Simulation summary

monoclinic zirconia (P21/c), Hf_Zr–Mg_Zr complex, charge -1, spin 1/2, about C1 symmetry, nucleus: Zr with 7 O at 2.05 to 2.26 Å, 4.73 Å from the atom with the most spin | DD-PBE0 on HSE06 geometries (remark: this charge is never the stable one; the isotropic part lacks core polarization) | ⁹¹Zr dipolar hyperfine term T (A∥ = a_iso + 2T) -0.84 MHz
ordered Hf0.5Zr0.5O2 (Pc), La_Hf–Ti_Hf complex, polar orthorhombic phase, Hf and Zr in alternate (001) planes, charge 0, spin 1/2, about C1 symmetry, nucleus: Zr with 7 O at 2.03 to 2.24 Å, 3.21 Å from the atom with the most spin | r2SCAN on HSE06 geometries (remark: hardly checked against measurements for such a metal; a lower, rearranged state exists; the isotropic part lacks core polarization; in a test radical the isotropic part was over 25% off the all-electron value) | ⁹¹Zr dipolar hyperfine term T (A∥ = a_iso + 2T) -0.34 MHz